DFT results

When trigonal Rb3Ag2NiCl9 in P-3m1 is calculated with r²SCAN+U+rVV10, the EFG tensor eigenvalue V_zz for Ag is -0.25 ×10²¹ V/m², the Ag-site field-gradient asymmetry parameter is 0.00, the EFG tensor eigenvalue V_zz for Ni is -0.11 ×10²¹ V/m², the Ni-site field-gradient asymmetry parameter is 0.00, the Ni NQCC (absolute value) is 0.413 MHz and the Ni NQR frequency ν_NQR (highest line) is 0.207 MHz. We ran r2SCAN meta-GGA on tetragonal LaFe2Al9 in I4_1/amd and found that its mean Bader atomic volume of lanthanum is 22.5 Å³, its mean Bader atomic volume of iron is 25.9 Å³ and its mean Bader atomic volume of aluminum is 13.3 Å³. When hexagonal Ti4SnPN2 in P-6m2 is calculated with r2SCAN meta-GGA, the ΔE_f is -1.37 eV per atom. When tetragonal Cr3MnPt12 in P4/mmm is calculated with r2SCAN meta-GGA, the Fermi-level density of states g(E_F) in the presence of SOC is 1.05 per eV per atom and the cohesive energy per atom with spin-orbit coupling (SOC) is 5.08 eV per atom. We ran r2SCAN meta-GGA on trigonal CoNiCu in P3m1 and found that its volume-normalised absorption cross-section of a small spherical particle in water over 400–700 nm is 15 μm²/μm³ and its volume-normalised absorption cross-section of a small spherical particle in water over 700–1350 nm is 3.3 μm²/μm³. We ran r²SCAN+rVV10 on Li2(OH)Cl in P4mm and found that its cell volume per atom is 11.2 Å³/atom. When monoclinic U6ON5 in C2/m is calculated with r2SCAN meta-GGA, the minimum U–N interatomic distance is 2.43 Å and the minimum U–O interatomic distance is 2.46 Å. When Mg3NiRh2 in Cmmm is calculated with r2SCAN meta-GGA, the elastic stiffness constant C11 is 208 GPa, the elastic stiffness constant C12 is 54.6 GPa, the elastic stiffness constant C13 is 89.6 GPa, the elastic stiffness constant C22 is 205 GPa, the elastic stiffness constant C23 is 84.5 GPa and the elastic stiffness constant C33 is 168 GPa. When orthorhombic LaPtZn in Pnma is calculated with r2SCAN meta-GGA, the cell volume per atom is 21.4 Å³/atom. When monoclinic RbCoHfS3 in P2_1/m is calculated with r2SCAN meta-GGA, the ΔE to next VB (same spin) is 0.38 eV. When monoclinic Ag2PuCl6 in P2_1/c is calculated with HSE06 hybrid DFT, the calculated band gap is 1.41 eV. When monoclinic MgMnV2O6 in Cm is calculated with HSE06 hybrid DFT, the calculated direct band gap is 3.51 eV. We ran r²SCAN+rVV10 on triclinic NiSc6Br10 in P-1 and found that its first-order pressure coefficient of the electronic gap is -52.1 meV/GPa, its calculated hydrostatic deformation potential of the gap (dE_g/dlnV) is 1.51 eV and its B is 28.9 GPa. We ran r2SCAN meta-GGA on Sc2Mn2C3 in C2/m and found that its Fermi-level density of states is 0.34 per eV per atom. We ran r2SCAN meta-GGA on hexagonal Sc3RhPd2Sn3 in P-62m and found that its Fermi-level density of states is 0.29 per eV per atom. We ran r2SCAN meta-GGA on LaAg(SeO4)2 in P-1 and found that its EFG tensor eigenvalue V_zz for Ag is 5.98 ×10²¹ V/m², its Ag-site field-gradient asymmetry parameter is 0.28, its EFG tensor eigenvalue V_zz for La is 10.7 ×10²¹ V/m², its La-site field-gradient asymmetry parameter is 0.62, its La NQCC (absolute value) is 53.2 MHz and its La NQR frequency ν_NQR (highest line) is 10.9 MHz. When cubic Ba2MgPuO6 in Fm-3m is calculated with HSE06 hybrid DFT, the calculated direct band gap is 2.72 eV. When BiAlTeO6 in P-31c is calculated with r2SCAN meta-GGA, the elastic stiffness constant C11 is 301 GPa, the elastic stiffness constant C12 is 122 GPa, the elastic stiffness constant C13 is 97.7 GPa, the elastic stiffness constant C33 is 200 GPa, the elastic stiffness constant C44 is 79.8 GPa and the elastic stiffness constant C15 is 28.9 GPa. We ran r2SCAN meta-GGA on orthorhombic FeCr2SeS3 in Imm2 and found that its electron effective mass along c is 2.0 m0, its electron effective mass along the a axis is 5.7 m0 and its b-axis electron effective mass is 6.4 m0. When Mg2AgBi in P4/mmm is calculated with r2SCAN meta-GGA, the Fermi-level density of states is 0.36 per eV per atom. When rhombohedral CoMnCr2O6 in R3 is calculated with r²SCAN+U, the rigidity modulus is 109 GPa, the elastic modulus is 281 GPa, the Poisson ratio is 0.29, the mass per unit volume is 5.36 g/cm³, the B is 219 GPa and the universal anisotropy index A^U is 0.03. We ran r²SCAN+U on triclinic SrCaMn(PO4)2 in P-1 and found that its ΔE_f is -2.96 eV per atom. We ran r²SCAN+rVV10 on C4H20FO4P in I41/a and found that its K_0 is 19 GPa. We ran r2SCAN meta-GGA on LaYPt in P4/nmm and found that its occupation n_5d per La atom is 2.3, its centroid of the occupied La 5d PDOS (E_F = 0) is -1.45 eV, its occupation n_4f per La atom is 0.1, its centroid of the occupied La 4f PDOS (E_F = 0) is -2.14 eV, its occupation n_4d per Y atom is 2.1 and its centroid of the occupied Y 4d PDOS (E_F = 0) is -2.08 eV. When Ti2Ru5B4 in Pbam is calculated with r2SCAN meta-GGA, the unscreened Drude ħω_p is 2.46 eV, the lowest principal unscreened plasma frequency is 1.72 eV, the solar absorptance α_s (opaque) is 48 %, the visible transmittance T_vis at a film thickness of 10 nm is 16 %, the hyperbolic spectral bandwidth Δ(ħω) is 0.16 eV and the mean imaginary dielectric constant ε₂ due to interband transitions at wavelengths of 800 to 2500 nm is 22. When tetragonal SrY2S4 in I-42d is calculated with r²SCAN + spin-orbit coupling, the valence-band spin splitting Δ_v is 0.00 meV and the conduction-band spin splitting is 0.00 meV. We ran r2SCAN meta-GGA on trigonal SrZr(PO4)2 in P-3m1 and found that its EFG tensor eigenvalue V_zz for Sr is -3.78 ×10²¹ V/m², its Sr-site field-gradient asymmetry parameter is 0.00, its Sr NQCC (absolute value) is 27.9 MHz, its Sr NQR frequency ν_NQR (highest line) is 4.65 MHz, its EFG tensor eigenvalue V_zz for Zr is -5.52 ×10²¹ V/m² and its Zr-site field-gradient asymmetry parameter is 0.00. We ran r2SCAN meta-GGA on tetragonal Y5Ga3 in P4/ncc and found that its real permittivity ε′ at 633 nm is -6.7 and its dielectric loss factor ε″ at 633 nm wavelength is 12. When tetragonal CaCu2Al2 in P4/nmm is calculated with r2SCAN meta-GGA, the ω_p is 5.68 eV, the v_F,rms is 7.06 ×10⁵ m/s, the electrical resistivity times electron MFP is 11.5 ×10⁻¹⁶ Ω m², the plasma frequency along the direction where it is lowest is 4.56 eV, the largest principal plasma frequency is 6.16 eV and the product of resistivity and electron mean free path along the most favourable axis is 9.46 ×10⁻¹⁶ Ω m². We ran r2SCAN meta-GGA on orthorhombic LaSi3N5 in P2_12_12_1 and found that its EFG tensor eigenvalue V_zz for La is 17.6 ×10²¹ V/m², its La-site field-gradient asymmetry parameter is 0.39, its La NQCC (absolute value) is 87.5 MHz and its La NQR frequency ν_NQR (highest line) is 18.5 MHz. When tetragonal Tl2ZnSnS4 in I-42m is calculated with r²SCAN+rVV10, the density of states effective mass for electrons is 0.40 m0, the effective conduction band density of states (300 K) is 6.4e+18 cm^-3, the ΔE to next CB is 1.67 eV, the effective hole mass is 0.64 m0, the m_h* (DOS) is 0.90 m0 and the effective density of states in the valence band at room temperature is 2.1e+19 cm^-3. When NaSrTlSn in F-43m is calculated with r2SCAN meta-GGA, the ΔE_f is -0.43 eV per atom.